According to CCSD(T)//PBE0-D3(BJ), the gas-phase reaction Al(N(CH3)2)2Cp → Al(CH3NCH2)Cp + HN(CH3)2 (remark: not checked against measurements) has a reaction enthalpy Δ_rH at T = 298 K of 247.2 kJ/mol. At the GGA-PBEsol level, polar orthorhombic (space group No. 29) ZrO2 co-substituted with La (3.12% of cation sites) and Gd (3.12% of cation sites) plus compensating O-site vacancies (1.56% of O sites) (σ = 0, single SQS configuration, Zr30LaGdO63) (remark: not checked against measurements) shows a Hill bulk modulus, B_H of 195 GPa and a VRH shear modulus of 95 GPa. According to HSE06+D3(BJ)//r2SCAN+rVV10, Si/1T-HfS2 monolayer (single adatom) (remark: not checked against measurements; the program warned about an electronic state; may depend on the cell and k-mesh) has an E_ads (vs. isolated atom, negative = bound) of -2.280 eV. At the r²SCAN level, an isolated Hf adatom on C49-type HfSi2(021) with Si termination (without surface reconstruction) (remark: not checked against measurements; a lower path may exist; uses lower magnetic states in which it wasn't relaxed; another, rearranged cut of this plane is lower; this ideal face wouldn't be stable in equilibrium) shows a harmonic TST attempt frequency for the [100] hop of 12 THz and a TS imaginary frequency, magnitude, [100] direction of 1.8 THz. According to GGA-PBEsol, the band of the twist of NH2 bonded to two Si (mixed with the Mo-N stretch of N bonded to Mo and Si; one mode per cell) at the reacting site before the step N-MoF5* + NH3 → N-MoF4(NH2)* + HF (earlier: MoF6 binds at N-H and loses F as HF; one surface proton had also moved) on β-Si3N4(0001) with NH2 and NH coverages of 6.0 and 6.0 nm⁻² (1.5 nm² per periodic cell) (remark: such values missed their lab check in r2SCAN+rVV10) has a harmonic normal-mode frequency of 1130 cm-1. According to HSE06 on r2SCAN geometries, an O atom (neighbours Ga at 1.80 Å (which has 3 O), Zn at 1.90 Å (4 O), In at 2.12 Å (5 O); 2.81 Å from the defect) at an O vacancy holding one H (charge +1; as H on metal; the missing O was bonded to 2 Ga and 1 Zn; nearest metals Ga at 1.8 Å, Ga at 1.9 Å, Zn at 2.6 Å, Zn at 3.0 Å and Zn at 3.2 Å) in amorphous InGaZnO4 of low density (5.24 g/cm³) (remark: such values missed their lab check; a learned potential made the glass) has a ¹⁷O NMR quadrupolar coupling parameter C_Q of -4.49 MHz and an EFG tensor asymmetry of 0.67. At the optB88-vdW//rev-vdW-DF2 level, the reaction CH3CH(C)OH* → CH3CHC* + OH* on Co(0001) (remark: the same calculation in rev-vdW-DF2 missed its lab check) shows an E_TS − E_IS, with the adsorbed reactant as initial state of 0.61 eV. At the r2SCAN+rVV10 level, an O atom (bonded to C and Al; accepting 2 H bonds from N) of intact adsorbed AlMe2(OiPr) on AlN(0001) with three NH2 and one NH3 per four outermost Al atoms, one on each (adsorption density 1.00 nm⁻²) (remark: the slab has an unscreened polarization field) shows a bonded O–C distance of 1.42 angstrom, a bonded O–Al distance of 1.76 angstrom, a minimum H-to-acceptor distance in H-bonds accepted from nitrogen donors of 1.87 angstrom and a height above the topmost non-hydrogen atom of the adsorbate-free surface of 2.1 angstrom.